DFT results

scalar-relativistic LDA run on an isolated pair of neutral F and Zr atoms, lowest electronic state found, relative to the separate atoms (remark: not checked against measurements) finished: interaction energy (0.45 Å apart) = 990.3 eV, interaction energy (0.5 Å apart) = 738.4 eV, interaction energy (0.6 Å apart) = 419.5 eV, interaction energy (0.7 Å apart) = 235.9 eV, interaction energy (0.8 Å apart) = 132.6 eV, interaction energy (0.9 Å apart) = 75.57 eV
scalar-relativistic MP2 run on cobalt–antimony neutral-atom pair in isolation, lowest-lying state found, measured from the free-atom dissociation limit (remark: not checked against measurements) finished: interaction energy (0.3 Å apart) = 8611.4 eV, interaction energy (0.6 Å apart) = 1117.7 eV, interaction energy (0.9 Å apart) = 250.2 eV, interaction energy (1 Å apart) = 159.3 eV, interaction energy (1.1 Å apart) = 99.16 eV, interaction energy (2 Å apart) = -0.312 eV
scalar-relativistic Hartree-Fock run on an isolated pair of neutral H and Hg atoms, lowest electronic state found, relative to the separate atoms (remark: not checked against measurements) finished: interaction energy (1.3 Å apart) = 1.721 eV, interaction energy (1.4 Å apart) = 0.752 eV, interaction energy (1.5 Å apart) = 0.197 eV, interaction energy (1.6 Å apart) = -0.090 eV
scalar-relativistic PBE0 run on phosphorus–selenium neutral-atom pair in isolation, lowest-lying state found, measured from the free-atom dissociation limit (remark: not checked against measurements) finished: interaction energy (1.1 Å apart) = 58.79 eV, interaction energy (1.2 Å apart) = 37.32 eV, interaction energy (1.3 Å apart) = 22.42 eV, interaction energy (1.4 Å apart) = 12.30 eV, interaction energy (1.5 Å apart) = 5.625 eV, interaction energy (1.6 Å apart) = 1.346 eV
scalar-relativistic ωB97M-V run on an isolated pair of neutral Li and S atoms, lowest electronic state found, relative to the separate atoms (remark: not checked against measurements) finished: interaction energy (0.05 Å apart) = 9863.5 eV, interaction energy (0.07 Å apart) = 6308.6 eV, interaction energy (0.1 Å apart) = 3764.4 eV, interaction energy (0.125 Å apart) = 2651.7 eV, interaction energy (0.15 Å apart) = 1962.4 eV, interaction energy (0.2 Å apart) = 1197.9 eV
scalar-relativistic MP2 run on germanium–tungsten neutral-atom pair in isolation, lowest-lying state found, measured from the free-atom dissociation limit (remark: not checked against measurements; lacks spin-orbit coupling, which matters here) finished: interaction energy (1 Å apart) = 176.0 eV, interaction energy (1.1 Å apart) = 111.0 eV, interaction energy (1.2 Å apart) = 70.43 eV, interaction energy (1.4 Å apart) = 27.63 eV, interaction energy (1.5 Å apart) = 16.58 eV, interaction energy (1.6 Å apart) = 9.413 eV
scalar-relativistic LDA run on silver–gold neutral-atom pair in isolation, lowest-lying state found, measured from the free-atom dissociation limit (remark: not checked against measurements) finished: interaction energy (0.4 Å apart) = 8211.7 eV, interaction energy (0.45 Å apart) = 5709.1 eV, interaction energy (0.5 Å apart) = 4092.7 eV, interaction energy (0.6 Å apart) = 2253.6 eV, interaction energy (0.7 Å apart) = 1293.1 eV, interaction energy (0.8 Å apart) = 757.7 eV
scalar-relativistic Hartree-Fock run on sodium–platinum neutral-atom pair in isolation, lowest-lying state found, measured from the free-atom dissociation limit (remark: not checked against measurements) finished: interaction energy (0.25 Å apart) = 8174.7 eV, interaction energy (0.3 Å apart) = 5220.6 eV, interaction energy (0.35 Å apart) = 3503.8 eV, interaction energy (0.4 Å apart) = 2448.1 eV, interaction energy (0.45 Å apart) = 1753.5 eV, interaction energy (0.5 Å apart) = 1274.8 eV